First-principles data

| formula | symmetry | functional | theoretical Eg [eV] |
|---|---|---|---|
| Sn3Se3S | P21/m | HSE06 | 0.2 |